DFT results

CuNaH2S2 [Pccm, #49] (+1% biaxial strain parallel to (010)) was studied in PBE, where its V/N equals 17.3 Å3/atom.